Formula, Space group, System, Functional, Result
AlTaTi2C2, "P-3m1, #164", "Cd on the Al site, 25% Cd doping", r²SCAN, N(E) within ~0.4 eV of EF 0.357 states/eV per atom
AlFe8Nb2Ta, "P3m1, #156", "neutral Al-on-Fe antisite defect (site 4 of 4), periodic cell with 36 atoms", r²SCAN, N(E) within ~0.4 eV of EF 0.763 states/eV per atom; spin polarisation near the Fermi level 15.92 %; total magnetization of the cell 45.02 μ_B; highest spin magnetic moment among all atomic sites 2.479 μ_B
TcCsCl6, "R-3m, #166", -, r2SCAN+SOC, N(E) within ~0.4 eV of EF 0.879 states/eV per atom
AlB2-type niobium diboride, "P6/mmm, #191", "As on the Nb site, 1 out of 8", r²SCAN, N(E) within ~0.4 eV of EF 0.312 states/eV per atom
IrBaP, "P213, #198", "neutral Ba vacancy, periodic cell with 48 atoms", GGA-PBEsol, N(E) within ~0.4 eV of EF 0.381 states/eV per atom
PtBaSi3, "I4mm, #107", -, AM05, N(E) within ~0.4 eV of EF 0.328 states/eV per atom
Ga2Ag3Sc2, "C2/m, #12", -, HSE06, N(E) within ~0.4 eV of EF 0.439 states/eV per atom
TaTiSi, "P31m, #157", "neutral Ti-on-Ta antisite defect, periodic cell with 27 atoms", HSE06, N(E) within ~0.4 eV of EF 0.517 states/eV per atom